DFT results

PBEsol on HSE06 geometries gives a missing N atom in boron nitride [F-43m] (charge 0, spin 1/2, about D2d symmetry, nucleus: B with 3 N at 1.53 to 1.60 Å, with the most spin, mean of 4 alike) (remark: the sign means little, as η is near 1) a CQ(¹¹B) of 0.70 MHz.